Computed values

Within DFT-LDA, zinc-blende GaN(110) (space group F-43m) (t_film = 9.5 Å) (remark: doubtful: it includes the strain energy of another functional's geometry) is found to have a surface energy of 2.19 J/m2.
rock-salt NaF(001) (t_film = 9.3 Å) was studied in SCAN (remark: doubtful: it includes the strain energy of another functional's geometry), where its surface energy equals 0.40 J/m2.